Calculated properties

crystal & case & functional & remark & result \\
\hline
a 6-atom Zn cluster on monolayer 1T-SnS2 & lowest form found, unreacted with the surface & HSE06+D3(BJ)//r²SCAN+rVV10 & the same calculation in r2SCAN+rVV10 missed its lab check; the flat form isn't level & binding energy per atom against free atoms (positive if bound) 0.82 eV; energy to split into adsorbed clusters of 4 and 2 atoms -0.02 eV \\
Nb6/Al(111) & lowest-energy isomer identified, without surface reaction & PBEsol & the same calculation in r2SCAN+rVV10 missed its lab check; a larger cell may hold a lower, longer shape; rests on an intact structure that is metastable against reacting with the surface; the program warned about an electronic state & binding energy per atom against free atoms (positive if bound) 6.23 eV \\
cluster of 6 Sn atoms on α-cristobalite SiO2(101) terminated by 2.4 OSi(CH3)3 and 2.4 OH groups per square nanometer & lowest-energy isomer identified, without surface reaction & HSE06+D3(BJ)//r²SCAN+rVV10 & the same calculation in r2SCAN+rVV10 missed its lab check; may include a change of the surface itself & binding energy per atom against free atoms (positive if bound) 2.77 eV \\
niobium cluster (n = 6) on a bare monoclinic-phase HfO2(-111) substrate & lowest-energy isomer identified, without surface reaction & HSE06+D3(BJ)//r²SCAN+rVV10 & the same calculation in r2SCAN+rVV10 missed its lab check & binding energy per atom against free atoms (positive if bound) 4.93 eV; energy to split into adsorbed clusters of 4 and 2 atoms 2.77 eV \\
Nb_3 supported on the 0.5 ML (2×1) phase of O chemisorbed in the threefold hollows of W(110) & lowest-energy structure found, surface reactions included & PBEsol & the same calculation in r2SCAN+rVV10 missed its lab check; it reacts with the surface, and a lower structure may well be missing; the program warned about an electronic state & binding energy per atom against free atoms (positive if bound) 7.50 eV \\
supported Sn_6 cluster on a single layer of WS2 & lowest-energy isomer identified, without surface reaction & rev-vdW-DF2 & the same calculation in r2SCAN+rVV10 missed its lab check; the program warned about an electronic state & binding energy per atom against free atoms (positive if bound) 2.77 eV \\
a 4-atom Fe cluster on a free monolayer of MoS2, with one top S in 16 missing & lowest form found, unreacted with the surface & r²SCAN+rVV10 in VASP & this method missed its lab check; rests on an intact structure that is metastable against reacting with the surface & binding energy per atom against free atoms (positive if bound) 3.43 eV \\